First-principles data

## Cd3SbBr3 (No. 6)
DFT (r2SCAN) results
density: 4.548 g/cm³
mean distance to the nearest neighbour: 2.701 Å
lattice constant a: 7.362 Å
lattice constant b: 4.777 Å
lattice constant c: 7.364 Å
β of the conventional cell: 99.96 °

## InAl4PSb4 (No. 82)
GW (G0W0 from HSE06) results
computed band gap: 1.84 eV

## MgHgTe2 (No. 43)
MS2 results
volume: 34.0 Å³ per atom

## Ba2MgRhO6 (No. 225)
v2-sregTM results
remark: not the ground state
density of states within about 0.2 eV of the Fermi level: 0.314 states/eV per atom
spin polarisation near the Fermi level: -17.14 %
largest spin moment on one atom: 1.319 μB

## W2Si3C5 (No. 44), +1.5% uniaxial strain parallel to [010]
DFT (PBEsol) results
density of states within about 0.2 eV of the Fermi level: 0.401 states/eV per atom
energy relative to the unstrained cell: 1.757 meV/atom
uniaxial stress, positive in tension: 3.837 GPa

## AuAgCo6In4 (No. 156)
DFT (r2SCAN) results
reflectance at 589 nm: 46.08 %
refractive index at 589 nm: 2.308
extinction coefficient at 589 nm: 2.486
refractive index at 193 nm: 1.267
extinction coefficient at 193 nm: 2.136

## Hg2ZnSb2 (P3m1), +0.5% biaxial strain in the (0001) plane
hybrid DFT (HSE06) results
density of states within about 0.2 eV of the Fermi level: 0.318 states/eV per atom

## MnPtS2 (No. 166)
hybrid DFT (HSE06) results
largest spin moment on one atom: 2.380 μB